r²SCAN gives Sb4O7 (P-1) a mean electron effective mass of 0.85 m_e. N12 predicts that Co2Fe3 (No. 12) ((001) in-plane biaxial strain of -2.4%) has a net magnetic moment of 2.14 μB/atom. LDA predicts that Ta4ZnC2S (No. 187) has a density of states within about 0.2 eV of the Fermi level of 0.434 states/eV per atom. HSE gives L12 TiPt3 (uniaxial strain ε = +2% along [111]) (remark: without LO-TO splitting) a highest zone-center phonon frequency of 181 cm-1. HSE predicts that ordered SnTe0.75Se0.25 (No. 5) has a formation energy of -0.12 eV/atom. GGA-PBEsol gives Mn2CrSn (No. 216) (remark: doubtful) a lowest optical phonon at the zone centre (negative if imaginary) of 142.2 cm⁻¹. HSE predicts that V2WRu (No. 225) (at a pressure of 3 GPa) (remark: without LO-TO splitting) has a highest zone-center phonon frequency of 290 cm-1. DD-r²SCANH predicts that RbPbI3 (No. 140) has a theoretical band gap of 2.77 eV.